Within harmonic transition-state theory on rev-vdW-DF2, the reaction chd* → cyclo[CH2CHCHCHCHCH]* + H* on Mo(110) precovered with 3.6 PF3 per nm² (1.12 nm² cell, chd: 1,3-cyclohexadiene) (remark: this method missed its lab check on clean surfaces' barriers; may be too fast, as any rise to the separated fragments isn't counted) is found to have a base-10 logarithm of the forward reaction rate constant in s⁻¹ at 200 °C of 12.2, a base-10 logarithm of the forward reaction rate constant in s⁻¹ at 300 °C of 12.5 and a base-10 logarithm of the forward reaction rate constant in s⁻¹ at 400 °C of 12.7. Within harmonic transition-state theory on rev-vdW-DF2, the surface reaction Ir(CH2CHCH2)2(ads) + O(ads) → Ir(CH2CHCH2)(CH2CHCH)(ads) + OH(ads) on Ir(111) (remark: this method missed its lab check on barriers) is found to have a common logarithm of the rate constant of the forward reaction in s⁻¹ per site, at 200 °C and unit coverages of 2.2, a common logarithm of the rate constant of the forward reaction in s⁻¹ per site, at 300 °C and unit coverages of 4.0, a common logarithm of the rate constant of the forward reaction in s⁻¹ per site, at 400 °C and unit coverages of 5.3 and a log10 of the reverse rate constant in s⁻¹ at 300 °C, per site at unit coverages of 3.2. Within harmonic transition-state theory on r2SCAN+rVV10//rev-vdW-DF2, H elimination from adsorbed Rh(hfac)(CO)2, Rh(hfac)(CO)2* → Rh(CF3C(O)CC(CF3)O)(CO)2* + H*, on Rh(111) at a C2H5 precoverage of 4.5 nm⁻² (1.57 nm² cell, hfac: hexafluoroacetylacetonate) (remark: the same calculation in rev-vdW-DF2 missed its lab check on clean surfaces' barriers; the barrier may be too high, as the path starts above the reactants' lowest state; the slab's lower magnetic state isn't used; may be too fast, as any rise to the separated fragments isn't counted) is found to have a base-10 logarithm of the forward reaction rate constant in s⁻¹ at 200 °C of -1.4, a base-10 logarithm of the forward reaction rate constant in s⁻¹ at 300 °C of 0.9, a base-10 logarithm of the forward reaction rate constant in s⁻¹ at 400 °C of 2.6 and a log10(s_r) at 300 °C, with s_r the reactive sticking coefficient without blocking by the layer of 0.0. the reaction Ru(chd)(CO)3* + O* → Ru(cyclo[CH2CHCHCHCHCH])(CO)3* + OH* on Ru(10-15) (chd: 1,3-cyclohexadiene) was studied in harmonic transition-state theory on r2SCAN+rVV10//rev-vdW-DF2 (remark: the same calculation in rev-vdW-DF2 missed its lab check on barriers; the barrier may be far too high, as the path may not begin at the reactant's lowest pose), where its common logarithm of the rate constant of the forward reaction in s⁻¹ per site, at 200 °C and unit coverages equals -6.2, its common logarithm of the rate constant of the forward reaction in s⁻¹ per site, at 300 °C and unit coverages equals -3.0 and its common logarithm of the rate constant of the forward reaction in s⁻¹ per site, at 400 °C and unit coverages equals -0.7. Within harmonic transition-state theory on rev-vdW-DF2, the reaction AlH3Cl* → AlH3* + Cl* on Al/Cu-terminated θ-CuAl2(101) (remark: this method missed its lab check on barriers) is found to have a base-10 logarithm of the forward reaction rate constant in s⁻¹ at 200 °C of 11.1, a base-10 logarithm of the forward reaction rate constant in s⁻¹ at 300 °C of 11.3, a base-10 logarithm of the forward reaction rate constant in s⁻¹ at 400 °C of 11.5 and a log10 of the reverse rate constant in s⁻¹ at 300 °C, per site at unit coverages of 9.6. Within harmonic transition-state theory on rev-vdW-DF2, the reaction Co(CH2CCH2)(CO)* → Co(CO)* + CH2CCH2* on Co(0001) (remark: this method missed its lab check on barriers; the saddle has no imaginary mode on a rigid slab) is found to have a base-10 logarithm of the forward reaction rate constant in s⁻¹ at 200 °C of 5.9, a base-10 logarithm of the forward reaction rate constant in s⁻¹ at 300 °C of 7.2 and a base-10 logarithm of the forward reaction rate constant in s⁻¹ at 400 °C of 8.2. Within harmonic transition-state theory on RPBE//rev-vdW-DF2, Al(CH3)I2* → Al(CH3)I* + I* on Al/Cu-terminated η2-CuAl(001) (axes b < c < a) (remark: the saddle has no imaginary mode on a rigid slab) is found to have a base-10 logarithm of the forward reaction rate constant in s⁻¹ at 200 °C of 9.3, a base-10 logarithm of the forward reaction rate constant in s⁻¹ at 300 °C of 9.9, a base-10 logarithm of the forward reaction rate constant in s⁻¹ at 400 °C of 10.3, a log10 of the reverse rate constant in s⁻¹ at 300 °C, per site at unit coverages of 10.0 and a log10 of the reactive sticking coefficient at 300 °C of 0.0. Within harmonic transition-state theory on RPBE//rev-vdW-DF2, the reaction Hf(NH3)CpCl* → Hf(HCl)(NH2)(Cp)* on Hf/N-terminated HfN(100) (remark: only an estimate, as no saddle converged; a reactant or product has no intact minimum) is found to have a base-10 logarithm of the forward reaction rate constant in s⁻¹ at 200 °C of -3.7, a base-10 logarithm of the forward reaction rate constant in s⁻¹ at 300 °C of -0.5 and a base-10 logarithm of the forward reaction rate constant in s⁻¹ at 400 °C of 1.8.